We ran MS1 on a neutral O monovacancy (V_O) (3-fold site) in Na2Li2IrO4 (sodium lithium iridium oxide) in C2/m (vs. pure elements, 27 atoms/cell) (remark: doubtful: it includes the strain energy of another functional's geometry) and found that its ΔE_f is 3.79 eV.
When a neutral As monovacancy (V_As) in InGa3P3As in Amm2 (vs. pure elements, 32 atoms/cell) is calculated with MACE-MPA-0 (machine-learned potential), the ΔE_f is 2.90 eV.
When a neutral S monovacancy (V_S) (4-fold site) in Bi2S3 (bismuth sulfide) in P-1 (sulfur-rich, 30 atoms/cell) is calculated with LDA (remark: doubtful: it includes the strain energy of another functional's geometry), the ΔE_f is 1.80 eV.
We ran LDA on a neutral Ge vacancy in Rh2CuGe in Fm-3m (32-atom cell, from the pure elements) (remark: doubtful: it includes the strain energy of another functional's geometry) and found that its ΔE_f is 4.22 eV.